Simulation summary

[B2GP-PLYP-D3(BJ)//ωB97X-D3(BJ)] gas-phase dissociative electron attachment e⁻ + Ru(CO)(tBu-dad) → Ru(CO)⁻ + tBu-dad, tBu-dad: 1,4-di-tert-butyl-1,4-diazabutadiene (remark: not checked against measurements; a ground state's spin is unsure; spin-contaminated): thermochemical threshold at 0 K = 2.13 eV